Q: What does DFT-r2SCAN give for Cr on Hf's site in monoclinic HfO2 (space group P21/c) (net spin 3 μB at charge -1 and 4 μB at charge -2) (remark: one vibration describes it poorly; from an extrapolated curve; such values missed their lab check)?
A: The SHR in charge state -2, from the geometry of charge state -1 is 44.